Calculated properties

Compound; Space group; Case; Theory; Remark; CBM effective mass [m0]
SnPtS4; P2/m; -; r²SCAN; -; 0.46
Si2N2O; Cmc21; +3% biaxial strain in the (010) plane; r²SCAN; -; 0.44
GeSi11; C2; -; r2SCAN+rVV10; doubtful; 0.26
La3Al3N2O6; Cm; -1.5% uniaxial deformation along [010]; PBEsol; -; 0.46
CaPbTi2O6; P4/mmm; -; PBE; doubtful: the result may have an error that comes from the set-up or the analysis; 0.63
Ba3SrTa2O9; P6_3/mmc; (10-10) biaxial strain, ε = -2.4%; SCAN; -; 1.15
ZrSiC2; P63mc; +1.5% biaxial strain in the (0001) plane, other dimensions held; PBE; -; 0.51
ordered Mg0.4Zn0.6O; Imm2; +2% uniaxial deformation along [100]; PBEsol; -; 0.23
ordered MgSn0.5Si0.5Sb2; I-4; -; rev-vdW-DF2; -; 0.06
GaAlO3; R3m; (11-20) biaxial strain, ε = -1.6%; PBE; -; 0.29
ordered MgSn0.5Ge0.5O3; R3; -; PBE+D3; -; 0.31
ordered W0.5Mo0.5O3; Fm-3m; (001) biaxial strain, ε = -2.4%; PBEsol; doubtful: the gap is so narrow that the bands may be inverted; 0.21
calcite-type GaBO3; R-3c; -; PBE; -; 0.54
GaAlAs2; Cm; +0.8% uniaxial strain along [100]; PW91; -; 0.07
Bi4OSe4Te; Cm; -; r2SCAN+rVV10; -; 0.29
Na2KS3; Amm2; -; PBE; -; 0.50